Simulation summary

Compound	Space group	System	Functional	Remark	Result	experiment
ordered FeS$_{0.5}$Se$_{0.5}$	-	freestanding sheet	DFT-PBEsol	doubtful	lattice constant a 3.597 Å; mean distance to the nearest neighbour 2.182 Å; height between the outermost atoms 2.589 Å; mean distance from Se to its 4 nearest neighbours 2.291 Å	-
HfZr2TiSi4	Pm	Sc substituting for Zr (site 1 of 2), 1 in 8	DFT-PBE	-	lattice constant a 5.241 Å; lattice constant b 3.755 Å; lattice constant c 6.892 Å; mean distance from the doped site to its 7 nearest neighbours 2.729 Å; change in volume per atom -0.021 %	-
La3YO6	P3m1	N substituting for O (site 4 of 6), 1 in 18	DFT-PBEsol	-	lattice constant a 3.859 Å; lattice constant c 11.96 Å; mean distance from the doped site to its 4 nearest neighbours 2.348 Å; change in volume per atom 0.620 %	-
NaCl-type LaAs	-	-	DFT-PBEsol	-	lattice constant a 6.111 Å	a = 6.137 Å (NaCl type)